Simulation summary

| Formula | Space group | System | Theory | Remark | Result |
|---|---|---|---|---|---|
| bare Mo(110) slab | - | MoO2Cl2 adsorbed on a full inhibitor layer of methoxytrimethylsilane (bound by SiMe3(OMe) → SiC4H11O* + ½ H2; 2.6 per nm²), 1.54 nm² cell | transition-state theory on optB88-vdW//r2SCAN+rVV10 | not checked against measurements; with estimated vibrations | Arrhenius activation energy of molecular desorption at 400 °C 4.05 eV; log10 of the molecular desorption rate constant in s⁻¹ at 250 °C -20.9; log10 of the molecular desorption rate constant in s⁻¹ at 400 °C -12.2; log10 of the molecular desorption rate constant in s⁻¹ at 550 °C -6.7 |
| aqueous cleavage of the Si-N bond of SiCl(OH)2-NHSiH3 (a cluster model of nitride with leftover Cl) by F⁻ | - | 3 further explicit waters, etchant at 1 mol/L, associative path | LC-ωPBE-D3(BJ)/SMD//B3LYP-D4 | this method missed its lab check | reactant-complex free energy at 25 °C, referenced to the free reactants 16.8 kJ mol⁻¹; Gibbs energy of activation Δ‡G for TS1 measured from the isolated reactants (formation of the Si-F bond, 25 °C) 33.2 kJ mol⁻¹; Gibbs energy of the addition intermediate at 25 °C measured from the isolated reactants -0.8 kJ mol⁻¹; G(TS2) − ΣG(isolated reactants) for Si–N bond breaking with 2 H transfers at 25 °C 77.0 kJ mol⁻¹; free energy of the product complex with respect to the isolated reactants at 25 °C -17.9 kJ mol⁻¹ |
| the gas-phase ion-pair formation e⁻ + Pt(CO)3(PH3) → Pt(CO)3⁻ + PH3⁺ + e⁻ | - | - | PBE0-D3(BJ)//ωB97X-D3(BJ) | not checked against measurements | thermodynamic threshold energy at 0 K 9.04 eV |
| Ga-doped wurtzite Al<sub>0.75</sub>Sc<sub>0.25</sub>N with Ga on 8.33% of cation sites | - | (0001) film at +1% biaxial strain, one quasi-random Al32Sc12Ga4N48 cell | r²SCAN | not checked against measurements | piezoelectrically stiffened longitudinal sound velocity along the c axis 8.92 km/s |
| the aqueous conversion of [W(OH)5(H2O)]⁻ (distorted octahedral, triplet) to [WO(OH)3]⁻ (square planar, singlet) | - | balanced by liquid water | LC-ωPBE-D3(BJ)/SMD//B3LYP-D4 with no outer waters | not checked against measurements | standard Gibbs energy change at 25 °C 28.3 kJ mol⁻¹ |
| amorphous In-Ga-Zn oxide (In:Ga:Zn = 3:1:2) | - | Zn atom (bonded to 4 O at 1.92 to 2.00 Å), defect-free, quenched sample 5 | r²SCAN | such values missed their lab check; a learned potential made the glass | ⁶⁷Zn quadrupole coupling constant (C_Q) 24.3 MHz; asymmetry parameter η of the electric field gradient tensor 0.75 |
| HfZrO4 | Pc | Ga on Hf's site next to interstitial H, polar orthorhombic phase, Hf and Zr in alternate (001) planes, charge -2, C1 symmetry | HSE06 at r2SCAN's lattice | the structure may be metastable in r2SCAN | length of the defect's H-Zr bond 1.958 angstrom |
| isolated neutral Co–Ta atom pair | - | lowest electronic state found, head-on collision, by centre-of-mass energy | scalar-relativistic Hartree-Fock | not checked against measurements; lacks spin-orbit coupling, which matters here | minimum approach distance at an energy of 3 eV 1.975 angstrom; minimum approach distance at an energy of 10 eV 1.618 angstrom; minimum approach distance at an energy of 30 eV 1.311 angstrom; minimum approach distance at an energy of 100 eV 1.054 angstrom |
| the reaction C2H5* → CH3* + CH2* on Si-terminated TaSi2(10-12) | - | - | harmonic transition-state theory on optB88-vdW//rev-vdW-DF2 | the same calculation in rev-vdW-DF2 missed its lab check on barriers | log10(k<sub>1</sub>/s⁻¹), forward step, T = 200 °C -5.9; log10(k<sub>1</sub>/s⁻¹), forward step, T = 300 °C -2.6; log10(k<sub>1</sub>/s⁻¹), forward step, T = 400 °C -0.2 |
| chlorinated m-HfO<sub>2</sub>(-111), Cl areal density 9.2 × 10¹⁴ cm⁻² | - | reaction HfI3* + Cl* + HI(g) → HfI4* + HCl(g) at a top Hf atom (originally bonded to 4 O and 3 Cl), 1.31 nm² cell | r2SCAN+rVV10 | not checked against measurements; includes the strain of a crowded layer; may include a rearrangement of the surface | ligand uptake energy (negative = exothermic) 0.13 eV |
| O vacancy near the monoclinic-HfO<sub>2</sub>(001)/amorphous-SiO<sub>2</sub> interface | - | 3.5 Å into the amorphous SiO2 from interface 2, at a site bonded to 2 Si, Fermi level at the VBM of monoclinic HfO2, against O2 molecules | HSE06 | one site in one model; includes a wider rearrangement of the stack; not checked against measurements | formation energy (q = +2) 0.95 eV |
| isolated neutral K–I atom pair | - | lowest electronic state found, classical scattering by the repulsive part of the potential, by centre-of-mass energy | scalar-relativistic MP2 | not checked against measurements | momentum-transfer cross section at 100 eV 5.11 Å²; momentum-transfer cross section at 300 eV 2.97 Å²; momentum-transfer cross section at 1000 eV 1.46 Å²; momentum-transfer cross section at 3000 eV 0.714 Å² |